formula; space group; method; electron work function [eV]
YB2C2(001) slab; P4/mbm; r2SCAN+rVV10; 3.36